Calculated properties

Crystal	Symmetry	Case	Method	Theoretical E_g [eV]
hexagonal Ti6Si2P	P-62m	-	HSE	0.00
trigonal Al3AsSb2	P3m1	under biaxial strain of -2.4% in the (0001) plane, other dimensions fixed	HSE	1.28
orthorhombic Zn4CdMgSe2Te4	C222	+2.4% shear, axes [100] and [010]	LDA	1.02
trigonal ScCuSe2	P3m1	-	r2SCAN+SOC	0.90